DFT results

crystal & space group & theory & lowest optical phonon at the zone centre (negative if imaginary) [cm⁻¹] \\
\hline
tetragonal Mn₄FePtNi₄ & P4/m, No. 83 & PBEsol & 87.61 \\